{"compound": "AlGa2PAs2", "space_group": "I-4m2, No. 119", "method": "DFT-PBEsol", "direction-averaged hole mass mh (harmonic mean) [m0]": 0.172, "G_Hill [GPa]": 44.60, "Hill-averaged Young's modulus [GPa]": 111.7, "elastic stiffness constant C11 [GPa]": 143.1, "elastic stiffness constant C12 [GPa]": 27.62}
{"compound": "Si3GeAs4O2", "space_group": "P1, No. 1", "method": "MACE-MPA-0 (machine-learned potential)", "K0 [GPa]": 32}
{"compound": "AlCl3 (aluminum chloride)", "space_group": "Pm-3m, No. 221", "method": "DFT-r2SCAN", "lattice parameter a [Å]": 4.644, "density [g/cm³]": 2.210, "mean nearest-neighbour distance [Å]": 2.322, "average distance from Cl to its 2 nearest neighbors [Å]": 2.322, "experimental value": "AlCl3 (C2/m): density 2.4 g/cm³ (293 K, printed as specific gravity)"}
{"compound": "Ti8C5", "space_group": "R-3m, No. 166", "method": "DFT-PBE", "remark": "doubtful: the average over energy may be far from the value at the Fermi level itself, and can even change the other way", "density of states within about 0.4 eV of the Fermi energy [states/eV per atom]": 0.498}
{"compound": "Hf2ZrTiO8", "space_group": "Cmm2", "system": "(010) surface, 10.2 Å film", "method": "DFT-PBE", "specific surface energy [J/m2]": 0.93}
{"compound": "stannite copper cadmium germanium selenide (100)", "system": "14.3 Å thin film", "method": "DFT-r2SCAN", "E_vac − E_CBM [eV]": 4.95}
{"compound": "ZnCd3TeSe3", "space_group": "Amm2, No. 38", "method": "AM05", "direction-averaged hole mass mh (harmonic mean) [m0]": 0.179, "excess enthalpy over a mechanical mixture of Amm2 Cd3ZnTe4 and Amm2 Cd3ZnSe4 [meV per atom]": -0.905}
{"compound": "Ge2SiN4", "space_group": "P21/m", "method": "DFT-PBE", "lattice parameter a [Å]": 7.938, "unit-cell edge length b [Å]": 3.045, "cell length c [Å]": 7.970, "density [g/cm³]": 4.547, "mean nearest-neighbour distance [Å]": 1.788, "conventional-cell β [degrees]": 119.6}
{"compound": "Ga5As3Sb2", "space_group": "Cm, No. 8", "method": "PBEsol0", "calculated maximum bandgap in the neighbourhood of the Fermi energy [eV]": 1.728, "calculated energy of the lowest unoccupied state relative to the highest occupied state [eV]": 1.728, "experimental value": "GaAs0.6Sb0.4 (alloy, F-43m): band gap 0.95 eV (298 K, E0 transition; flash-evaporated films and bulk samples, optical measurement)"}
{"compound": "BiSb3S3Te3", "system": "Sn substituting for Sb (site 2 of 3) in a sheet, 1 in 6", "method": "DFT-PBEsol", "remark": "doubtful", "work function φ [eV]": 5.00}
{"compound": "RuGe", "space_group": "Pm-3m, No. 221", "system": "neutral O interstitial (O(i)), 32-atom cell, Ru-rich growth conditions", "method": "DFT-PBEsol", "defect formation enthalpy ΔHf [eV]": 1.70}
{"compound": "Ti3CN2", "space_group": "P-3m1, No. 164", "method": "DFT-PBE", "density of states within about 0.2 eV of the Fermi energy [states/eV per atom]": 0.390}
{"compound": "Al4In4P4SbAs3", "space_group": "R3m, No. 160", "method": "PET-MAD-S 1.6 (machine-learned potential)", "G_Hill [GPa]": 31.98, "Hill-averaged Young's modulus [GPa]": 82.21, "elastic stiffness constant C11 [GPa]": 113.8, "elastic stiffness constant C12 [GPa]": 43.11, "elastic stiffness constant C13 [GPa]": 34.79, "elastic stiffness constant C33 [GPa]": 121.2}
{"compound": "rock-salt indium nitride", "method": "PBE+D3", "remark": "doubtful", "density of states within about 0.4 eV of the Fermi energy [states/eV per atom]": 0.027}
{"compound": "Ge3Si5", "space_group": "Pmm2", "system": "neutral Si-on-Ge antisite (site 2 of 3), 32-atom cell, Ge-rich", "method": "DFT-PBE", "remark": "doubtful: it includes the strain energy of another functional's geometry", "defect formation enthalpy ΔHf [eV]": -0.11}
{"compound": "ScTaO4", "space_group": "I-4m2", "method": "DFT-PBEsol", "relative permittivity εr (electronic contribution, averaged over directions)": 4.803, "static refractive index n(0) averaged over directions": 2.192}
{"compound": "Sn2ZrS3Se3", "space_group": "Cm, No. 8", "method": "rev-vdW-DF2", "cell volume per atom [Å³ per atom]": 24.8}
{"compound": "Al4ZnPd (100)", "space_group": "I422, No. 97", "system": "9.3 Å thin film", "method": "WC", "work function φ [eV]": 3.91}
{"compound": "α-molybdenum ditelluride", "system": "two-dimensional (2D) nanosheet, 1-layer-thick film", "method": "DFT (LDA)", "valence band maximum below the vacuum level [eV]": 5.10, "experimental value": "MoTe2 (P63/mmc): ionisation energy 4.9 eV ((0001) face, photoemission)"}
{"compound": "Cs3BrI2", "space_group": "P4/mmm, No. 123", "method": "RPBE", "calculated band gap [eV]": 4.24}
{"compound": "WNb2CN2 (010)", "space_group": "Amm2, No. 38", "system": "5.9 Å thin film", "method": "DFT-PBEsol", "mean nearest-neighbour distance [Å]": 2.098, "vertical distance between the film's topmost and bottommost nuclei [Å]": 4.359, "minimum interatomic distance [Å]": 2.008}
{"compound": "Ta5ZrC6", "space_group": "P-3m1, No. 164", "method": "DFT-PBEsol", "K0 [GPa]": 325}
{"compound": "ZnMgI4", "space_group": "P2/m, No. 10", "system": "two-dimensional (2D) nanosheet, 2-layer", "method": "r2SCAN+D3(BJ)", "calculated minimum direct energy gap [eV]": 2.721}
{"compound": "Co2PtNiO4", "space_group": "P2/m, No. 10", "method": "DFT-PBE", "calculated band gap [eV]": 0.00}